crystal & symmetry & system & functional & remark & result \\
\hline
a-Ni$_2$Si & - & melt-quenched, begun with parallel moments & GGA-PBEsol & a learned potential made the glass & minimum Si–Si pair distance r$_{min}$ 2.41 angstrom; Si–Ni distance of closest approach 2.15 angstrom; minimum Ni–Ni pair distance r$_{min}$ 2.32 angstrom \\
TiSi & Pnma, orthorhombic & randomly distributed substitutional Ti on Si sites, 3.1 per 100 lattice sites, or 6% of the Si sites, begun with parallel moments & GGA-PBEsol & relaxed without spin & smallest nearest-neighbour separation between silicon atoms 2.35 angstrom; closest Si···Ti contact 2.44 angstrom; smallest nearest-neighbour separation between titanium atoms 2.52 angstrom \\